Calculated properties

[RPBE on rescaled r²SCAN geometries] cubic triniobium aluminide (Nb3Al) in Pm-3n, No. 223, isolated [100] wire in vacuum, 1.02 nm in diameter,, 24 atoms per repeat, as Al6Nb18 (remark: not checked against measurements): excess energy over the bulk crystal (0 K) = 0.929 eV/atom, excess energy per nominal surface area (0 K) = 2.12 J/m²
[HSE06//r²SCAN+rVV10] previously adsorbate-free (110) face of rutile-structure SnO2 in which 2 fluorine atoms take the place of each of 4.7 oxygen atoms per nm², reaction O(surface) + F2(g) → 2 F(surface) + 1/2 O2(g), 1.29 nm² cell (remark: not checked against measurements; sensitive to the slab's thickness): mean reaction energy (from zero up to this coverage) = -4.74 eV
[r²SCAN+rVV10] Cl-covered Si0.5Ge0.5(100) surface (2×1, 1 Cl on each dimer atom), etch step (*Si)2SiCl2 + Cl2(g) → (*Si)SiCl3 + *SiCl (Cl2 breaking the Si-Si back bond; once the site has reacted with 1 Cl2), at the Si that starts bonded to Cl at 2.04, Cl at 2.06, Si at 2.33 and Si at 2.33 Å, whose 2.33 Å bond breaks, 1.22 nm² cell (remark: includes the strain of a crowded layer; its k-points omit Γ, so the gap may be too wide; one random arrangement of the alloy): highest occupied level of the slab (before the step, relative to vacuum) = -6.28 eV, lowest unoccupied level of the slab (before the step, relative to vacuum) = -4.86 eV
[LAK on r²SCAN geometries] a-In–Ga–Zn–O with cation ratio In:Ga:Zn = 2:1:2, Zn atom (bonded to 4 O; 3.13 Å from the defect) at interstitial H (charge -1; as a hydroxyl; nearest metals In at 2.6 Å, In at 2.6 Å, Zn at 2.8 Å, In at 2.9 Å and Zn at 3.1 Å) (remark: such values missed their lab check; a learned potential made the glass; it may ionize in a larger cell; metals trap two of the electrons, and in HSE06 such forms are almost never as stable as charge +1): quadrupole coupling C_Q of ⁶⁷Zn = -26.0 MHz
[rev-vdW-DF2] (101)-oriented alpha-cristobalite SiO2 with 4.9 Q3 Si-OH surface sites per nm², band of the bend of OH bonded to Si (the highest in wavenumber of 3 such; one mode per cell) at the reacting site after the step O-H* + Si(nPr)(OMe)3 → O-Si(OMe)3* + C3H8, 1.6 nm² cell (remark: not checked against measurements; the product may have lower forms): infrared intensity (per cell, field normal to the surface) = 5.3 km/mol
[HSE06 on r²SCAN geometries] Ge in Fd-3m, interstitial He at the 90° Shockley partial, Burgers vector 1/6⟨112⟩, line along ⟨110⟩, glide plane (111), core structure: glide set, with the single-period reconstruction, one defect per 16.1 Å of line (remark: not checked against measurements; an electronic state is unsure): most stable charge state (at the core, Fermi level at mid-gap) = 0.00 e, most stable charge state (in the bulk, Fermi level at mid-gap) = 0.00 e
[r²SCAN+rVV10] restructured bare (001) surface of monoclinic ZrO2 following uptake of 11.2 HBr per nm², 1.07 nm² cell (remark: a rebuilt layer, which a real surface needn't reach; from a provisional projection): mean H-O ICOHP (added H bonded to 1 O) = -9.02 eV, mean H-O bond order ICOBI (added H bonded to 1 O) = 0.72
[RPBE//r²SCAN+rVV10] otherwise bare AlN(10-10) surface, reaction Al(CH3)2* → AlCH3* + CH3* (decomposition of an adsorbed fragment; the group's CH3 moves to a surface Al atom that is three or more bonds from its site, and its Al atom bonds to a surface N atom that is two bonds from its site) at two bonded surface atoms (Al-H and N-Al(CH3)2), 1.23 nm² cell (remark: not checked against measurements): reaction energy = -0.30 eV, reaction energy (to the product, at the best site found) = -0.51 eV
[r²SCAN+rVV10] fluorinated wurtzite ZnO(10-10) with 11.9 F/nm², ligand transfer F* + MoO2Cl2 → Cl* + MoO2FCl, which hands Cl to a top Zn atom (originally bonded to 4 F and 1 O), 1.34 nm² cell (remark: other bonds change too; the surface is metastable, as it has a lower form): length of the new Cl-Zn bond in the product = 2.29 Å
[LAK on r²SCAN geometries] amorphous In-Ga-O with In:Ga = 2:1, O atom (bonded to 3 In and 1 Ga; 3.90 Å from the defect) at interstitial H (charge -1; as a hydroxyl; nearest metals In at 2.6 Å, In at 2.6 Å, In at 2.8 Å, In at 2.9 Å and In at 3.3 Å) (remark: such values missed their lab check; a learned potential made the glass; metals trap two of the electrons, and in HSE06 such forms are almost never as stable as charge +1): quadrupole coupling C_Q of ¹⁷O = -0.88 MHz
[PW6B95-D3(BJ)//ωB97X-D3(BJ)] gas-phase addition Mo((CH3)3CN)2(N(CH3)2)2 + CH3OH → Mo((CH3)3CNH)((CH3)3CN)(N(CH3)2)2(CH3O) (remark: not checked against measurements): reaction enthalpy at 298 K = -26.9 kJ/mol
[HSE06] orthorhombic hafnium oxide (HfO2) in Pca2_1, No. 29, Y_Hf–F_O center, in its lowest form at each charge (remark: not checked against measurements): transition level above valence band (0/-2) = 5.64 eV, pressure coefficient of the transition level's height above the valence band (0/-2) = 14 meV/GPa, pressure coefficient of the transition level's depth below the conduction band (0/-2) = -5 meV/GPa
[RPBE//rev-vdW-DF2] reaction Ni(iPr-amd)2* → Ni(CH3CH(CH3)NC(CH3)NC(CH3)CH3)(iPr-amd)* + H* on Al/Ni-terminated NiAl(110) precovered with 4.9 C2H5 per nm², 1.64 nm² cell, iPr-amd: N,N'-diisopropylacetamidinate (remark: the barrier may be too high, as the path starts above the reactants' lowest state; the reactant is unbound in this method, so this means little): activation barrier from the adsorbed reactant = 2.56 eV
[PBEsol] diffusion of the pair of substitutional Cu and a vacancy on Al sites along the Σ3 (112)[1-10] symmetric tilt grain boundary in L12 Al3Sc (remark: not checked against measurements): segregation energy from the same defect in bulk Al3Sc (negative if bound) = -0.26 eV
[ωB97M-V/SMD//B3LYP-D4] aqueous cleavage of the Si-O bond of Si(CH=CH2)(CH3)2-OSiH3 (a cluster model of a silylated oxide or low-k film) by water (helped by H3PO4), 3 further explicit waters, etchant at 1 mol/L, associative path (remark: this method missed its lab check; the change with temperature is unreliable): Gibbs energy barrier at 80 °C (largest rise from the reactants or any minimum reached first) = 113.4 kJ/mol, log10 of the Eyring rate per bond in s⁻¹ (80 °C, 1 mol/L of etchant) = -3.9, Gibbs energy barrier at 160 °C (largest rise from the reactants or any minimum reached first) = 129.5 kJ/mol, log10 of the Eyring rate per bond in s⁻¹ (160 °C, 1 mol/L of etchant) = -2.7
[ωB97M-V/SMD//B3LYP-D4] hydrolytic cleavage of the germanium–silicon bond of the SiGe model compound Ge(SiH3)3-SiH3 facilitated by aqueous NH3, 3 further explicit waters, etchant at 1 mol/L, direct path with no adduct (remark: this method missed its lab check): Gibbs energy of the reactant complex relative to the separated reactants (25 °C) = 31.8 kJ/mol, Gibbs energy of the first transition state relative to the separated reactants (Ge-O forms and Ge-Si breaks, 25 °C) = 186.4 kJ/mol, Gibbs energy of the intermediate relative to the separated reactants (with the bond broken and a new group on the center, 25 °C) = 159.7 kJ/mol, Gibbs energy of the second transition state relative to the separated reactants (H transfer, 25 °C) = 171.5 kJ/mol, Gibbs energy of the product complex relative to the separated reactants (25 °C) = 48.2 kJ/mol
[HSE06] rhombohedral lanthanum aluminate in R-3c, No. 167, Ti_Al defect, net spin 0 μB at charge +1 and 1 μB at charge 0: transition level above valence band (+1/0) = 4.04 eV, transition level below conduction band (+1/0) = 1.43 eV
[PBEsol] uncovered (0001) face of ruthenium, band of the C-H stretch of CH3 bonded to C (the lower in wavenumber of 2 such; 2 modes per cell) at the reacting site after the step SiH3(NiPr2) → SiH3* + NiPr2*, 1.0 nm² cell (remark: the product may have lower forms): mean length of the stretching bonds = 1.121 Å
[r²SCAN+rVV10] clean InAs(001) β2(2×4), reaction SiH4(g) → SiH3* + H* (dissociative adsorption) at the two atoms of one dimer (bare As and bare As), the dimer is a top one, 2.96 nm² cell: length of the new Si-As bond in the product = 2.34 Å, length of the new H-As bond in the product = 1.52 Å
[PBEsol ΔSCF on r²SCAN+rVV10 geometries] clean β-Si3N4(0001) surface, C atom (in C6H18N3Si; bonded to 2 H and N, and to Si of the surface) of reacted SiH(NMe2)3 (split into C6H18N3Si (on N and Si) and H (on N)), coverage 0.67 per nm² (remark: not checked against measurements; the surface is metastable, as it has a lower form; other products may be lower): core-level C 1s binding-energy shift (relative to C bonded to 3 H and N in gaseous SiH(NMe2)3) = -0.72 eV
[DD-PBE0 on HSE06 geometries] cubic boron nitride (BN) in F-43m, No. 216, Va_N–C_N center, charge -1, spin 1/2, about Cs symmetry, nucleus: B with 4 N at 1.55 to 1.56 Å, 2.52 Å from the atom with the most spin, mean of 2 alike: isotropic ¹¹B hyperfine coupling a = 10.9 MHz, axial ¹¹B hyperfine coupling b (A∥ = a + 2b) = 1.24 MHz, quadrupole coupling eQVzz/h of ¹¹B = -0.10 MHz, net spin on the atom (in its Voronoi cell) = 0.011 electrons
[r²SCAN+rVV10] V/o-Hf0.5Zr0.5O2/V stack in short circuit ((001)-oriented Pca2_1 film, (111)-oriented metal), 8 cation planes thick, ordered alloy, bcc V strained to fit the film, abrupt single-domain model, polarization counted from cubic fluorite, planes counted from the interface that the polarization points away from (remark: not checked against measurements; an electrode reconstructed): density of states at the Fermi level in cation plane 1 = 0.17 per eV per cation, density of states at the Fermi level in cation plane 2 = 0.015 per eV per cation, density of states at the Fermi level in cation plane 3 = 0.0011 per eV per cation, density of states at the Fermi level in cation plane 4 = 0.00011 per eV per cation, density of states at the Fermi level in cation plane 5 = 0.00015 per eV per cation, density of states at the Fermi level in cation plane 6 = 0.0014 per eV per cation
[LC-ωPBE-D3(BJ)/SMD//B3LYP-D4] the aqueous oxidation of the Ge-Si bond of GeH2(SiH3)-SiH3 (a cluster model of SiGe) by H2O2, 4 further explicit waters, etchant at 1 mol/L, multistep oxidation (remark: this method missed its lab check; ωB97M-V's barriers for Ge and SiGe are far above those from measured etch rates): Gibbs energy barrier at 25 °C (largest rise from the reactants or any minimum reached first) = 134.1 kJ/mol, log10 of the Eyring rate per bond in s⁻¹ (25 °C, 1 mol/L of etchant) = -10.7
[r²SCAN+rVV10 with HSE06 band edges] stibnite Sb2S3 in Pnma, Te on S's site, on the 4c site with 3 Sb neighbours at a mean 2.63 Å (remark: a lower state may be missing; a charge may not be stable): transition level above valence band (+2/0) = 0.48 eV, transition level below conduction band (+2/0) = 1.35 eV, transition level above valence band (0/-2) = 1.53 eV, transition level below conduction band (0/-2) = 0.30 eV
[HSE06] V_O near the a-HfO2/a-In2O3 interface, 3.7 Å into the amorphous In2O3 from interface 1, at a site bonded to 3 In (remark: one site in one model; one charge is only metastable; the glass itself may hold the carrier; a lower structure may be missing; this method missed its lab check; includes rebonding): mass-weighted displacement ΔQ between the charge states (+2/0) = 20.4 amu^½ Å
[r²SCAN] amorphous In-Ga-Zn oxide (In:Ga:Zn = 2:1:1), O atom (neighbours In at 2.07 Å (which has 5 O), In at 2.23 Å (6 O), In at 2.27 Å (6 O), In at 2.39 Å (5 O); 2.26 Å from the defect) at an O vacancy (charge +2; the missing O was bonded to 3 In and 1 Ga; nearest metals In at 2.2 Å, In at 2.3 Å, Ga at 2.4 Å, In at 2.5 Å and In at 3.3 Å) (remark: not checked against measurements; a learned potential made the glass; without the cell's charged background, about 0.2 eV higher per unit of positive charge; with the core hole its sign may differ): initial-state O 1s binding-energy shift (relative to its element's mean in the defect-free film) = 0.49 eV, initial-state O 1s binding-energy shift (relative to the same atom without the defect) = 0.75 eV
[HSE06] V_O+2F near the interface of a-SiO2 on a-InGaZnO4 (model 2), 3.2 Å into the amorphous InGaZnO4 from interface 1 (remark: one site in one model; a nearby site is lower; a lower state of another sort isn't counted; a lower structure may be missing; includes a wider rearrangement of the stack; not checked against measurements): binding energy (positive if bound) relative to 2 separate atoms of interstitial F 7.0 Å into the amorphous InGaZnO4 (Fermi level at the VBM of amorphous InGaZnO4) = 3.53 eV
[r²SCAN] orthorhombic dinickel silicide (Ni2Si) in Pnma, No. 62, Co2Si-type structure, axes b < a < c, in shear on (101) along [010], other stresses relaxed: volume change (at 19.2% shear strain) = 1.5 %, volume change (at 21% shear strain) = 1.5 %
[rev-vdW-DF2] the reaction 22/7 Mo5Si3(s) + Mo(C6H6)2(g) → 33/7 MoSi2(s) + 12 MoC(s) + 6 H2(g) (remark: this method missed its lab check, putting depositions too far uphill): electronic reaction energy = -4.18 eV, reaction free energy with each gas at 1 bar (200 °C) = -7.85 eV, reaction free energy with each gas at 1 bar (300 °C) = -8.28 eV, reaction free energy with each gas at 1 bar (400 °C) = -8.75 eV
[HSE06] bixbyite In2O3 in Ia-3, Ti on In's site next to interstitial O, charge +2, spin 1/2, on the In site with 6 O at a mean 2.19 Å, about C1 symmetry: net spin on all the In atoms = 0.00 electrons, net spin on all the O atoms = 1.02 electrons, net spin on all the Ti atoms = -0.02 electrons
[r²SCAN+rVV10] silicon (100)-(2×1) surface with one NH2 group and one hydrogen atom per dimer and the groups lined up on one side of the row, band of the umbrella of CH3 bonded to C (mixed with the wag of CH2 bonded to C and N; 3 modes per cell) at the reacting site after the step N-H* + Hf(NEtMe)4 → N-Hf(NEtMe)3* + HNEtMe, 1.2 nm² cell (remark: not checked against measurements; the product may have lower forms): infrared intensity (per cell, field normal to the surface) = 9.9 km/mol
[transition-state theory on RPBE with r²SCAN+rVV10's prefactor] isolated Al adatom at an Mg-alloyed A-type step edge on Al(111) (Mg in alternate edge sites) (remark: the same calculation in r2SCAN+rVV10 missed its lab check on barriers; the adatom is metastable, as it's lower once it enters or rearranges the surface; the added element's arrangement is assumed; the prefactor is assumed, and may be tenfold off): rate per path of descending the step by exchange (25 °C) = 4.7e+10 s⁻¹, rate per path of descending the step by exchange (100 °C) = 1.1e+11 s⁻¹